HfZr2VS8 in Amm2, no. 38 was studied in r2SCAN+rVV10, where its DOS spin polarization near EF equals 82.80 % and its largest atomic spin magnetic moment equals 1.398 μ_B.
Within DFT (LDA), In2AsP in P-4m2 (remark: without LO-TO splitting) is found to have a highest phonon wavenumber at q = 0 (without LO–TO splitting) of 304 cm-1.
Cd2PCl in R3m (+2.4% biaxial strain in the (0001) plane) was studied in DFT-PBEsol, where its elastic strain energy equals 9.176 meV atom⁻¹ and its half-trace of the in-plane stress tensor (compression negative) equals 2.321 GPa.
Within rVV10, Ge2Ga2Te5 in P-3m1, no. 164 (at a pressure of 1 GPa) is found to have a volume per atom of 28 Å³ per atom.
VZr3N4 in Cmmm, no. 65 was studied in PET-OMat-S (machine-learned potential) (remark: without LO-TO splitting), where its highest phonon wavenumber at q = 0 (without LO–TO splitting) equals 568 cm-1.
PbSnAs2 in R3m, no. 160 was studied in HSE06@PBE (remark: doubtful: the step to a band edge, which was taken from another method's bands, may not hold here), where its calculated bandgap energy equals 0.6 eV.
Within DFT (LDA), TaSnS4 in P2/m, no. 10 is found to have an electronic DOS in a window of about ±0.2 eV centered on the Fermi energy of 0.411 states/eV per atom.
PtAu in Pm-3m was studied in DFT-r2SCAN, where its E_form equals 0.1 eV per atom.
BaTiO3 in Pm was studied in GW (G₀W₀@PBE), where its calculated bandgap energy equals 3.6 eV. Experimentally, BaTiO3 (perovskite) has a band gap of 3.2 eV (approximate, undoped).
Within DFT-r2SCAN, ordered Hf0.5Zr0.5TaO4 in Pm, no. 6 (-1.5% axial strain in the [100] direction) is found to have a lattice parameter a of 5.312 Å, a unit-cell parameter b of 3.309 Å, a length of lattice vector c of 7.826 Å, a ρ_calc of 9.555 g/cc, a nearest-neighbor distance averaged over all atoms of 2.065 Å and a shortest Hf–X distance (X in the first shell) of 2.050 Å.
Within DFT (LDA), ZnSn5O6 in P4mm (remark: doubtful: it includes the strain energy of another functional's geometry) is found to have an E_form of -1.5 eV per atom.
beryllium in P6_3/mmc, no. 194 (at a pressure of 16 GPa) was studied in DFT-PBEsol, where its lowest optical-branch frequency at the BZ center (negative for an imaginary mode) equals 514.7 cm-1.